r²SCAN with HSE06 band edges predicts that Oᵢ in Mg1 O6 Pd1 Pt2 in Cmmm has a zero phonon line (electron capture at charge +1) of 1.72 eV, a relaxation energy (electron capture at charge +1) of 0.83 eV, an emission peak if radiative (electron capture at charge +1) of 0.90 eV and an emission width at 300 K (electron capture at charge +1) of 0.49 eV.